DFT results

[r2SCAN] BiMgS2Br (#12): formation energy per atom = -1.09 eV per atom
[PBE] NiSi3P4 (#31): crystallographic density D_x = 3.13 g cm⁻³, energy relative to competing phases = 12 meV atom⁻¹, cohesive energy (E_coh) = 4.30 eV per atom